First-principles data

Formula & Symmetry & System & Theory & Result \\
\hline
chalcopyrite silver aluminum sulfide & I4̄2d & vanadium substitutional on aluminum, 1 in every 8 substituted & GGA-PBEsol & cell spin magnetic moment 2 Bohr magnetons; maximum local spin moment 1.639 Bohr magnetons \\
NbMnRh6 & P4/mmm & neutral Rh-on-Mn antisite, 32-atom cell, from the pure elements & r²SCAN & ΔEf 1.13 eV \\